First-principles data

CTaTi [R3m]
functional: LDA
volume: 13.0 Å³ per atom

CoPtGe2Si2 [R-3m], on the lattice of CoNiGe2Si2
functional: LDA
density of states within about 0.2 eV of the Fermi level: 0.192 states/eV per atom

AsB₃PSb [P3m1]
functional: r²SCAN
calculated smallest direct gap: 1.702 eV

SrGeN2 [I-42d]
functional: PBEsol
static dielectric constant: 15.1

Ru₅Ta [P4/mmm]
functional: r²SCAN
resistivity times mean free path, ρλ (along c): 13.05 10⁻¹⁶ Ω m²

CaZrHf2O7 [C2], -1% biaxial strain in the (001) plane
functional: revM06
calculated smallest direct gap: 7.878 eV

titanium tritelluride (TiTe₃) [P2₁/m], at 8 GPa
functional: HSE06+D3(BJ)
lowest optical phonon at the zone centre (negative if imaginary): 54.53 cm⁻¹

Rb₂SbTe₄Y [P2/m]
functional: PET-MAD-S 1.6 (machine-learned potential)
volume: 37.6 Å³ per atom

Mo2IrRh [P4/mmm], +1.6% biaxial strain in the (001) plane
functional: MACE-MPA-0 (machine-learned potential)
remark: without LO-TO splitting
highest zone-center phonon frequency: 138 cm⁻¹

AcK₂LaS₄ [P2/m]
functional: r²SCAN
lowest optical phonon at the zone centre (negative if imaginary): 60.45 cm⁻¹
mean electronic relative permittivity: 4.214
long-wavelength refractive index (mean over directions): 2.053

AlBiO₃ [C2/m]
functional: PBEsol
volume: 12.1 Å³ per atom

Au₅Ni [P4/mmm]
functional: HSE06
volume: 16.3 Å³ per atom

Ga₄InSb₅ [R3m], at 6 GPa
functional: HSE12s
calculated smallest direct gap: 0.896 eV

BaCaTe₂ [P4/mmm], using the SrCaTe₂ cell parameters
functional: r2SCAN0
calculated band gap: 2.95 eV

Pt₃S₆Se₂ [P1]
functional: r²SCAN
remark: doubtful: the cell and its end members may not have kept one structure
energy of mixing from Pt3Se8 and Pt3S8 in the R-3 structure: 6.729 meV/atom

CSiTaV [P3̄m1]
functional: PET-OMAD-S (machine-learned potential)
remark: without LO-TO splitting
highest zone-center phonon frequency: 680 cm⁻¹

Cl₆CsHgIn [P312]
functional: r²SCAN
lowest optical phonon at the zone centre (negative if imaginary): 37.43 cm⁻¹
mean electronic relative permittivity: 2.732
long-wavelength refractive index (mean over directions): 1.653
birefringence (extraordinary less ordinary index): -0.132

CrMo₂W [F4̄3m], -1.5% biaxial strain parallel to (001)
functional: HSE06
volume: 14.2 Å³ per atom

Br₆CsLiRbRh [P3m1], +1.5% biaxial strain parallel to (112̄0)
functional: PBEsol
remark: without LO-TO splitting
highest zone-center phonon frequency: 280 cm⁻¹

SnTe₄Zn₃ [I4̄2m]
functional: r²SCAN
remark: without LO-TO splitting
highest zone-center phonon frequency: 178 cm⁻¹

Al₂Co [P4/mmm]
functional: SG4
transverse speed of sound in a polycrystal: 4.306 km/s
elastic Debye temperature: 582.9 K

Li₂Se₃Si [Imm2]
functional: SG4
remark: without LO-TO splitting
highest zone-center phonon frequency: 478 cm⁻¹

Ba4Zn2SbAsBi2 [Cm], on the lattice of Sr4Zn2SbAsBi2
functional: PBEsol
lowest optical phonon at the zone centre (negative if imaginary): 28.52 cm⁻¹

LiLuNiSn [F4̄3m]
functional: HSE06
lattice constant a: 6.438 Å
density: 8.944 g/cm³
mean distance to the nearest neighbour: 2.788 Å
shortest distance from Sn to its first shell of neighbours: 2.788 Å
longest distance from Sn to its first shell of neighbours: 2.788 Å